DFT results

Formula & Case & Method & Remark & Result \\
\hline
amorphous In-Ga-Zn oxide (In:Ga:Zn = 1:1:2) & metal with the most spin at an O vacancy holding one H (charge 0; with one electron trapped on metals) & LAK on r2SCAN geometries & not checked against measurements; a learned potential made the glass; the isotropic part lacks core polarization; such forms are almost never the stable ones; some sites may ionize in a larger cell; most sites have a separate and much higher structure than the next lower charge's & site-averaged isotropic hyperfine coupling constant of ⁶⁹Ga over 7 sites where that is Ga 1929 MHz; isotropic ⁶⁹Ga hyperfine coupling, lowest of 7 sites where that is Ga 813 MHz; most positive signed A_iso of ⁶⁹Ga among 7 sites where that is Ga 3771 MHz; 1σ spread of ⁶⁹Ga A_iso over 7 sites where that metal is Ga 1245 MHz \\
amorphous In-Ga oxide (In:Ga = 2:1) & Ga atom (neighbours O at 1.83, 1.84 and 1.88 Å; H at 1.60 Å; nearest metal Ga at 3.10 Å; 1.6 Å from the defect) at an O vacancy holding one H (charge 0; as H on metal; the missing O was bonded to 2 In and 2 Ga; nearest metals Ga at 1.9 Å, Ga at 2.1 Å, In at 2.2 Å, In at 2.6 Å and Ga at 3.4 Å) & DFT (r2SCAN) & not checked against measurements; a learned potential made the glass; the structure isn't a minimum in HSE06; it may ionize in a larger cell; this method's Ga and In couplings were 30 to 70% too small in two measured radicals; the isotropic part lacks core polarization; this form is never the stable one in HSE06 & A_iso(⁶⁹Ga) 340 MHz; principal value of A(⁶⁹Ga) with the smallest magnitude 325 MHz; ⁶⁹Ga HFC tensor principal value of intermediate magnitude 326 MHz; ⁶⁹Ga hyperfine principal value (largest in magnitude) 370 MHz \\
amorphous Ga-Zn oxide (Ga:Zn = 1:1) & Ga atom (neighbours O at 1.83, 1.85, 1.86 and 1.88 Å; nearest metal Ga at 3.02 Å; 4.72 Å from the defect) at an O vacancy holding one H (charge 0; as H on metal; the missing O was bonded to 2 Ga and 2 Zn; nearest metals Zn at 1.8 Å, Ga at 2.1 Å, Zn at 2.6 Å, Ga at 2.8 Å and Zn at 3.1 Å) & DFT (r2SCAN) & not checked against measurements; a learned potential made the glass; it may ionize in a larger cell; this method's Ga and In couplings were 30 to 70% too small in two measured radicals; the isotropic part lacks core polarization; this form is never the stable one in HSE06 & A_iso(⁶⁹Ga) 115 MHz; principal value of A(⁶⁹Ga) with the smallest magnitude 114 MHz; ⁶⁹Ga HFC tensor principal value of intermediate magnitude 114 MHz; ⁶⁹Ga hyperfine principal value (largest in magnitude) 119 MHz \\
a-Ga-Zn-O (cation ratio Ga:Zn = 2:1) & Ga atom (neighbours O at 1.84, 1.84, 1.90 and 2.00 Å; nearest metal Zn at 2.80 Å; 2.71 Å from the defect) at an O vacancy (charge +1; the missing O was bonded to 2 Ga and 1 Zn; nearest metals Ga at 1.9 Å, Zn at 2.2 Å, Ga at 2.7 Å, Ga at 3.1 Å and Ga at 3.3 Å) & HSE06 on r2SCAN geometries & not checked against measurements; a learned potential made the glass; this method's Ga and In couplings were 30 to 70% too small in two measured radicals; the isotropic part lacks core polarization; this form is never the stable one in HSE06 & A_iso(⁶⁹Ga) 29.4 MHz; principal value of A(⁶⁹Ga) with the smallest magnitude 29.0 MHz; ⁶⁹Ga HFC tensor principal value of intermediate magnitude 29.3 MHz; ⁶⁹Ga hyperfine principal value (largest in magnitude) 29.8 MHz \\
a-Ga-Zn-O (cation ratio Ga:Zn = 5:1) & Ga atom (neighbours O at 1.87, 1.88, 1.90, 1.95 and 2.25 Å; nearest metal Ga at 2.89 Å; 2.99 Å from the defect) at an O vacancy with one H 2.9 Å away (charge 0; as H on metal; the missing O was bonded to 3 Ga; the metals nearest to the vacant site are Ga at 1.7 Å, Ga at 1.8 Å, Ga at 2.2 Å, Ga at 3.4 Å and Ga at 3.4 Å) & LAK on r2SCAN geometries & not checked against measurements; a learned potential made the glass; the isotropic part lacks core polarization; this form is never the stable one in HSE06 & A_iso(⁶⁹Ga) 85.8 MHz; principal value of A(⁶⁹Ga) with the smallest magnitude 81.6 MHz; ⁶⁹Ga HFC tensor principal value of intermediate magnitude 81.9 MHz; ⁶⁹Ga hyperfine principal value (largest in magnitude) 94.0 MHz \\
In-Ga-Zn oxide (amorphous, 1:3:6 metal atomic ratio) & Ga atom (neighbours O at 1.83, 1.86 and 1.92 Å; H at 1.59 Å; nearest metal Zn at 3.02 Å; 1.59 Å from the defect) at an O vacancy holding one H (charge 0; as H on metal; the missing O was bonded to 2 Ga and 2 Zn; nearest metals Ga at 1.8 Å, Ga at 2.1 Å, Zn at 2.5 Å, Zn at 2.9 Å and Zn at 2.9 Å) & LAK on r2SCAN geometries & not checked against measurements; a learned potential made the glass; the isotropic part lacks core polarization; this form is never the stable one in HSE06 & A_iso(⁶⁹Ga) 209 MHz; principal value of A(⁶⁹Ga) with the smallest magnitude 200 MHz; ⁶⁹Ga HFC tensor principal value of intermediate magnitude 200 MHz; ⁶⁹Ga hyperfine principal value (largest in magnitude) 229 MHz \\
In-Ga-Zn oxide (amorphous, 4:1:1 metal atomic ratio) & Ga atom (neighbours O at 1.83, 1.90 and 1.94 Å; nearest metal In at 2.66 Å; 3.15 Å from the defect) with the most spin in its sphere at an O vacancy holding one H (charge 0; as H on metal; the missing O was bonded to 3 In; nearest metals In at 1.9 Å, In at 2.3 Å, In at 2.8 Å, In at 3.1 Å and Ga at 3.1 Å) & HSE06 on r2SCAN geometries & not checked against measurements; a learned potential made the glass; the structure isn't a minimum in HSE06; this method's Ga and In couplings were 30 to 70% too small in two measured radicals; the isotropic part lacks core polarization; this form is never the stable one in HSE06 & A_iso(⁶⁹Ga) 1025 MHz; principal value of A(⁶⁹Ga) with the smallest magnitude 969 MHz; ⁶⁹Ga HFC tensor principal value of intermediate magnitude 976 MHz; ⁶⁹Ga hyperfine principal value (largest in magnitude) 1131 MHz \\
In-Ga-Zn oxide (amorphous, 1:4:1 metal atomic ratio) & Ga atom (neighbours O at 1.87, 1.89, 1.98 and 2.30 Å; nearest metal Ga at 3.13 Å; 1.72 Å from the defect) with the most spin in its sphere at an O vacancy (charge +1; the missing O was bonded to 2 Ga and 1 Zn; nearest metals Ga at 1.7 Å, Ga at 2.5 Å, Zn at 2.6 Å, Ga at 2.9 Å and Ga at 3.5 Å) & LAK on r2SCAN geometries & not checked against measurements; a learned potential made the glass; it may ionize in a larger cell; the isotropic part lacks core polarization; this form is never the stable one in HSE06 & A_iso(⁶⁹Ga) 3486 MHz; principal value of A(⁶⁹Ga) with the smallest magnitude 3418 MHz; ⁶⁹Ga HFC tensor principal value of intermediate magnitude 3421 MHz; ⁶⁹Ga hyperfine principal value (largest in magnitude) 3618 MHz \\